Calculated properties

According to DFT-r2SCAN, Si on Hf's site next to a vacancy of O in HfO2 in Pca21 (charge +2, at a 3-fold site of O, C1 symmetry, local vibrational mode: the highest of 2, mainly a stretch of O-Si) (remark: its lab check passed, but had no case like this; the structure may be metastable in r2SCAN) has a ²⁸Si→³⁰Si isotope shift of the harmonic frequency for the defect's Si atom of -7.2 cm^-1 and a change in harmonic vibrational frequency on ¹⁸O labelling of one ¹⁶O lying 1.67 Å from the Si of the defect of -21.6 cm^-1.